DFT results

With r2SCAN-D4/SMD//B3LYP-D4, we obtain for Si-Ge bond oxidation in an aqueous medium with HOCl as the oxidizing agent (SiGe represented by a SiH2(GeH3)-GeH3 cluster) (concerted oxidation with 3 additional explicit waters, etchant concentration 1 mol L⁻¹) (remark: this method missed its lab check; only the oxidant's O transfer was searched, and its Cl transfer may be much faster; ωB97M-V's barriers for Ge and SiGe are far above those from measured etch rates) a Gibbs energy barrier at 25 °C (largest rise from the reactants or any minimum reached first) of 68.0 kJ/mol and a log10 of the Eyring rate per bond in s⁻¹ (25 °C, 1 mol/L of etchant) of 0.9. With harmonic transition-state theory on RPBE//rev-vdW-DF2, we obtain for the bond-breaking step HCOOH* → CHOH* + O* on iodine-precovered molybdenum (321), 5.4 I nm⁻² (surface cell area 1.11 nm²) (remark: the layer rearranges into a higher form than its reference, and a lower one may exist; any barrier to entering the layer is left out) a log10 of the reaction probability per collision from the gas (300 °C, if the layer doesn't block it) of -13.8.